## Al1 Ga4 Pd1 in I4/mcm, Cd-for-Al substitution, dopant: Cd, 12.5%
HISS results
density of states within about 0.4 eV of the Fermi level: 0.202 states/eV per atom